DFT results

r2SCAN+rVV10, from the elastic constants gives CsZn2(BO3)F2 (R32) a longitudinal sound speed of a polycrystal of 3.57 km/s, a shear sound speed of a polycrystal of 1.99 km/s and a Debye temperature from the elastic constants of 210 K.

r2SCAN, from the elastic constants gives MgPd (P4/mmm) a longitudinal sound speed of a polycrystal of 4.75 km/s, a shear sound speed of a polycrystal of 2.35 km/s and a Debye temperature from the elastic constants of 311 K.

r2SCAN, from the elastic constants predicts that Zn2TcO4 (Imm2) has a longitudinal sound speed of a polycrystal of 6.25 km/s, a shear sound speed of a polycrystal of 3.07 km/s and a Debye temperature from the elastic constants of 460 K.

PBEsol, from the elastic constants gives Li7PH4 (I4/mmm) a longitudinal sound speed of a polycrystal of 8.45 km/s, a shear sound speed of a polycrystal of 5.60 km/s and a Debye temperature from the elastic constants of 841 K.

r2SCAN, from the elastic constants gives Cs2MgSn (Cmcm) a longitudinal sound speed of a polycrystal of 2.28 km/s, a shear sound speed of a polycrystal of 1.21 km/s and a Debye temperature from the elastic constants of 107 K.

r2SCAN, from the elastic constants gives Mg3SiTe (P4/nmm) a longitudinal sound speed of a polycrystal of 3.88 km/s, a shear sound speed of a polycrystal of 2.44 km/s and a Debye temperature from the elastic constants of 242 K.

PBEsol, from the elastic constants gives NiNbS2 (P6_3mc) a longitudinal sound speed of a polycrystal of 6.62 km/s, a shear sound speed of a polycrystal of 3.62 km/s and a Debye temperature from the elastic constants of 480 K.

PBE, from the elastic constants predicts that scheelite-type BaWO4 has a longitudinal sound speed of a polycrystal of 3.76 km/s, a shear sound speed of a polycrystal of 1.96 km/s and a Debye temperature from the elastic constants of 250 K.

r2SCAN+rVV10, from the elastic constants gives vacancy-ordered double perovskite Cs2HfI6 a longitudinal sound speed of a polycrystal of 2.17 km/s, a shear sound speed of a polycrystal of 1.22 km/s and a Debye temperature from the elastic constants of 114 K.

r2SCAN, from the elastic constants gives BeSiAsP (Cc) a longitudinal sound speed of a polycrystal of 7.44 km/s, a shear sound speed of a polycrystal of 4.58 km/s and a Debye temperature from the elastic constants of 574 K.

r2SCAN, from the elastic constants predicts that Yb2ZrS4 (Cmmm) has a longitudinal sound speed of a polycrystal of 4.33 km/s, a shear sound speed of a polycrystal of 2.68 km/s and a Debye temperature from the elastic constants of 304 K.

PBEsol, from the elastic constants gives Ti5Be2B4 (Immm) a longitudinal sound speed of a polycrystal of 9.47 km/s, a shear sound speed of a polycrystal of 6.01 km/s and a Debye temperature from the elastic constants of 889 K.

r2SCAN, from the elastic constants predicts that TlCuSe (P4/nmm) has a longitudinal sound speed of a polycrystal of 1.95 km/s, a shear sound speed of a polycrystal of 0.76 km/s and a Debye temperature from the elastic constants of 67 K.

PBEsol, from the elastic constants gives Ag2HgBr4 (Cmmm) a longitudinal sound speed of a polycrystal of 2.62 km/s, a shear sound speed of a polycrystal of 1.20 km/s and a Debye temperature from the elastic constants of 136 K.

r2SCAN+rVV10, from the elastic constants gives KAu3S2 (P-3m1) a longitudinal sound speed of a polycrystal of 2.01 km/s, a shear sound speed of a polycrystal of 0.95 km/s and a Debye temperature from the elastic constants of 107 K.

PBEsol, from the elastic constants gives W2Mo2TcN3 (P3m1) a longitudinal sound speed of a polycrystal of 6.81 km/s, a shear sound speed of a polycrystal of 3.70 km/s and a Debye temperature from the elastic constants of 547 K.